SevenNet-0 (machine-learned potential) predicts that Ti2In (P63/mmc) has a bulk elastic modulus of 117 GPa. r2SCAN+D3(BJ)-ATM predicts that the (110) surface of MgScZrIr (F-43m) (9.4 Å film) has a work function φ of 3.96 eV. DFT-LDA predicts that Co incorporated on the Ta sublattice in C15 TaCr2 (site fraction 1/8) (remark: doubtful: it includes the strain energy of another functional's geometry) has a ΔE_sub of 1.58 eV. mBEEF predicts that Ba2LiAgHfS5 (P-1) (remark: doubtful: it includes the strain energy of another functional's geometry) has a mixing energy relative to Ba2Li2HfS5 and Ba2Ag2HfS5 in the C2/m structure of -2.728 meV per atom. HISS gives the (010) surface of Mo2C (Pnnm) (10.4 Å film) a density of states within about 0.2 eV of the Fermi energy of 0.453 states/eV per atom. vdW-DF3-opt1 gives BaSb2B2O7 (R32) an electron effective mass m* of 0.65 mₑ. r2SCAN+D3(BJ) predicts that a neutral Te-site vacancy in ordered HfSe1.5Te0.5 (Pm) (24-atom supercell, referenced to the pure elements) has an E_f of 2.97 eV. DFT (PBEsol) predicts that a (11-20)-oriented surface of SrCa2Mg2Ga2 (R-3m) (7.3 Å thick film) has a γ_surf of 0.76 J/m2. DFT (PBEsol) predicts that a (0 1 0)-oriented surface of BaO6Cl2 (Fdd2) (13.3 Å thick film) has a γ_surf of 0.18 J/m2. vdW-DF gives the (10-10) surface of Y3Ag3Si2Ge (P-62m) (12.1 Å film) (remark: doubtful: it includes the strain energy of another functional's geometry) a γ_surf of 1.45 J/m2. DFT (PBEsol) predicts that a neutral Ba vacancy (9-fold site) in Ba3Ru2O7 (I4/mmm) (24-atom cell) (remark: doubtful) has a net spin magnetisation per cell of 6.595 μ_B. PET-MAD-S 1.6 (machine-learned potential) predicts that Si incorporated on the Ga sublattice in ordered Sc3In0.5Ga0.5 (P4/mmm) (site fraction 1/4) has a ΔE_sub of 0.04 eV. MS-PBEl predicts that a (1 0 1)-oriented surface of MgAu5Cu4 (P4/mmm) (12.4 Å thick film) has a work function φ of 4.41 eV. vdW-DF-cx predicts that Rh incorporated on the Os sublattice in Li4OsH6 (R-3c) (site fraction 1/4) (remark: doubtful: it includes the strain energy of another functional's geometry) has a ΔE_sub of 0.42 eV. N12 gives a neutral In-site vacancy (site 1 of 6) in In6P4AsSb (P3m1) (36-site supercell) (remark: doubtful: the moment doesn't fit the electron count, so bands are partly filled on this k-mesh) a computed energy separation between the highest filled and lowest empty states of 0.000 eV. SevenNet-l3i5 (machine-learned potential) gives Mg incorporated on the Zn sublattice in Sc4AgZn2In (R-3m) (site fraction 1/8) a ΔE_sub of 0.45 eV.